First-principles data

## amorphous HfO2 surface at a coverage of 6.7 OH per nm², surface Hf atom (bonded to 6 O, and to N of the adsorbate; 3.2 Å below the adsorbate-free surface's top heavy atom) beside intact adsorbed trimethyl(pyrrolidino)silane, coverage 0.84 per nm²
PBEsol ΔSCF on r2SCAN+rVV10 geometries results
remark: its lab check passed, but had no case like this; one small patch, and a learned potential made the glass; its calibration, in a metal, may not carry over; less sure for a transition metal in a compound
BE(Hf 4f7/2) relative to E_vac of the surface prior to adsorption (single-line experimental calibration): 20.44 eV